Simulation summary

Compound	Symmetry	System	Functional	Remark	Result
InGaAsBi	R3m	(11-20) surface, 11.0 Å film	PBE	doubtful: it includes the strain energy of another functional's geometry	E_surf 0.39 J/m^2
trigonal InGaAlN3 (11-20) surface	P3m1	9.9 Å slab	HSE06@PBE	-	conduction band minimum below the vacuum level 4.19 eV